According to optB86b-vdW, rhombohedral disilicon hexabromide (SiBr3) (space group #148) has a magnetic moment per atom of 0.0 μB per atom. According to r2SCAN, K2NbVO6 (space group Pm) has a magnetic moment per atom of 0.0 μB per atom. At the r2SCAN level, tetragonal TcAuZn2 (space group #123) (remark: the magnetic order is undecided) shows a magnetic moment per atom of 0.0 μB per atom. According to r2SCAN, orthorhombic ScZr2Se4 (space group #65) has a magnetic moment per atom of 0.0 μB per atom. According to PBEsol, Ta4BC3 (space group Cmcm) has a magnetic moment per atom of 0.0 μB per atom. According to r2SCAN, AlB2-type titanium diboride has a magnetic moment per atom of 0.0 μB per atom. At the r2SCAN level, Cs4ThO4 (space group P42/nmc) shows a magnetic moment per atom of 0.0 μB per atom. At the r2SCAN level, orthorhombic Ca5Lu3Ni4 (space group #25) shows a magnetic moment per atom of 0.0 μB per atom. At the r²SCAN+rVV10 level, SbOI (space group C2/m) shows a magnetic moment per atom of 0.0 μB per atom. According to r2SCAN, orthorhombic Dy3Hg2CdSn2 (space group #63) (remark: 4f moments left out) has a magnetic moment per atom of 0.0 μB per atom. According to r²SCAN+rVV10, KPdAgAs2 (space group Cmcm) has a magnetic moment per atom of 0.0 μB per atom. At the r2SCAN level, tetragonal TiSn2O4 (space group #135) shows a magnetic moment per atom of 0.0 μB per atom. According to r²SCAN+D4, monoclinic AuC4N3 (space group #11) has a magnetic moment per atom of 0.0 μB per atom. At the optB86b-vdW level, orthorhombic Zr2HI6 (space group #38) shows a magnetic moment per atom of 0.0 μB per atom. At the r²SCAN+U level, CoAs2O6 (space group P-31m) shows a magnetic moment per atom of 0.0 μB per atom. At the r2SCAN level, orthorhombic Ca3Ga8 (space group #71) shows a magnetic moment per atom of 0.0 μB per atom. At the vdW-DF-cx level, hexagonal CaPb2Cl6 (space group #189) shows a magnetic moment per atom of 0.0 μB per atom. According to HSE06, double perovskite Cs2AgInF6 (space group Fm-3m) has a magnetic moment per atom of 0.0 μB per atom. According to r²SCAN+rVV10, trigonal Be2Os(CN)6 (space group #164) has a magnetic moment per atom of 0.0 μB per atom. According to r2SCAN, Li4Ga2Si2O9 (space group P1) has a magnetic moment per atom of 0.0 μB per atom. At the r2SCAN level, cubic NiCuAl2 (space group #225) shows a magnetic moment per atom of 0.0 μB per atom. At the r²SCAN+D4 level, tetragonal Nb2Te (space group #123) shows a magnetic moment per atom of 0.0 μB per atom. According to r2SCAN, tetragonal La5AcIn2 (space group #139) has a magnetic moment per atom of 0.0 μB per atom. At the r²SCAN+rVV10 level, monoclinic Si(OH)2F2 (space group #14) shows a magnetic moment per atom of 0.0 μB per atom.